DFT results

compound  space group  case  functional  remark  rigid work of separation (both faces together, unrelaxed) [J/m²]  peak traction (in rigid separation, estimated at r2SCAN's peak opening) [GPa]
ZrO$_2$ (zirconium oxide)  P4$_2$/nmc  decohesion between adjacent (100) planes, tetragonal structure, cut between atomic planes 1.80 Å apart, with Zr and O outermost on both sides  r2SCAN+rVV10 on r2SCAN geometries  not checked against measurements  5.08  34.7
LiF (lithium fluoride)  Fm$\bar{3}$m  decohesion between adjacent (211) planes, cut between atomic planes 0.81 Å apart, with Li and F outermost on both sides  PBEsol on rescaled r2SCAN geometries  not checked against measurements  3.82  19.7
HfSi2  Cmcm  cleavage on the (100) plane, C49 structure, axes c < a < b, a cut that shares one atomic plane's atoms between the two sides, with 1 Hf and 1 Si per cell outermost on one side and 1 Hf and 3 Si per cell on the other  r2SCAN+rVV10 on r2SCAN geometries  not checked against measurements; r2SCAN probably overstates the clean faces' magnetism; this cut was chosen for its relaxed work, and a flat one may break fewer bonds  4.90  27.8